Calculated properties

Q: What does DFT (LDA) give for hexagonal gadolinium sesquioxide (+2.4% uniaxial strain along [0001])?
A: The max. atomic spin moment m_s is 6.878 μ_B.

Q: What does DFT-PBEsol give for Ta₂NbPAs₂ (space group Pm)?
A: The volume is 18 Å^3/atom.